Computed values

According to PET-OMAD-S (machine-learned potential), NbN (No. 186) has an E − E(WC-type) of 471.3 meV per atom.
At the DFT (LDA) level, MoP (No. 194) (P63/mmc before relaxation) (remark: doubtful: it includes the strain energy of another functional's geometry) shows an E − E(WC-type) of 23.67 meV per atom.